Simulation summary

## α-cristobalite SiO2(101) surface with 4.9 single silanol groups per nm², gain peak (mostly the O-C stretch of CH3 bonded to O) in the infrared difference spectrum (after less before, reacting groups only, field normal to the surface, 20 cm-1 line width) of the step O-HfCl3* + MeOH → O-HfCl2(OMe)* + HCl (earlier: HfCl4 binds at O-H and loses Cl as HCl), 1.6 nm² supercell
r2SCAN+rVV10 results
remark: not checked against measurements; the product may have lower forms
infrared intensity gained (per cell, as that of one line of the same height): 28 km/mol

## otherwise H-covered Si(110), gain peak (mostly the umbrella of CH3 bonded to Si) in the infrared difference spectrum (after less before, reacting groups only, field normal to the surface, 20 cm-1 line width) of the step SiH3CH3(g) → SiH2CH3* + H* (at two bonded surface atoms (bare Ge and bare Ge)), 1.3 nm² cell
r2SCAN+rVV10 results
remark: not checked against measurements; the product may have lower forms
infrared intensity gained (per cell, as that of one line of the same height): 3.6 km/mol